{"formula": "Cl–Tl pair (neutral atoms, isolated)", "case": "lowest electronic state found, relative to the separated-atom limit", "xc": "scalar-relativistic Hartree-Fock", "remark": "not checked against measurements", "E_int at R = 0.7 Å [eV]": 666.2, "E_int at R = 0.8 Å [eV]": 403.0, "E_int at R = 0.9 Å [eV]": 250.2}